Within HSE06, a neutral Hf-site vacancy (next to 2 C and 2 N) in Hf8C2N3 [C2/m, no. 12] (26 atoms/cell) is found to have an electronic density of states near the Fermi level (within about 0.4 eV) of 0.335 states/eV per atom.
The (11-20) surface of K2Na2HgAs2 [R-3m] (10.6 Å film) was studied in HISS, where its ionization potential equals 3.55 eV.
Within MACE-MPA-0 (machine-learned potential), Co2Zn2SnSi [Amm2, no. 38] is found to have an atomic volume of 15.4 Å3/atom.
The (11-20) surface plane of Hf4Sb2AsP [P-3m1, no. 164] (5.7 Å thick) was studied in r²SCAN, where its electronic density of states near the Fermi level (within about 0.2 eV) equals 0.346 states/eV per atom.
Neutral interstitial Te in Pb3SnSeTe3 [Pmm2, no. 25] (32-atom supercell, elemental reference states) was studied in OFR2 (remark: doubtful: it includes the strain energy of another functional's geometry), where its ΔEf equals 1.03 eV.
The (110) surface plane of Ti4Al5 [I4/mmm, no. 139] (18.3 Å thick) was studied in HISS, where its calculated bandgap energy equals 0.00 eV.
Within rVV10, As substituting for Se in TaMo3S7Se [P3m1] (1 in 4) is found to have an electronic density of states near the Fermi level (within about 0.4 eV) of 0.325 states/eV per atom.
Within r²SCAN, the (100) surface plane of Ta2WTiC4 [I-4m2, no. 119] (11.0 Å thick) is found to have an electron work function of 3.66 eV.
Within r²SCAN, CuInHfO4 [Pmc21, no. 26] is found to have a length of lattice vector a of 3.231 angstrom, a b of 10.01 angstrom and a c lattice constant of 5.475 angstrom.
Within HSE06, a neutral Si-site vacancy (site 5 of 5) in Ti3Si5C8 [Pm, no. 6] (32-atom supercell, elemental reference states) (remark: doubtful: it includes the strain energy of another functional's geometry) is found to have a ΔEf of 6.65 eV.
A neutral B vacancy (3-fold site) in VB3 [C2/m] (24-atom cell) was studied in r²SCAN, where its mean radial displacement of the defect's first coordination shell (positive outward) equals -0.009 angstrom and its maximum host-atom displacement Δr_max equals 0.068 angstrom.
In4NAs2Sb [Cm, no. 8] was studied in PBEsol, where its electronic density of states near the Fermi level (within about 0.4 eV) equals 0.152 states/eV per atom.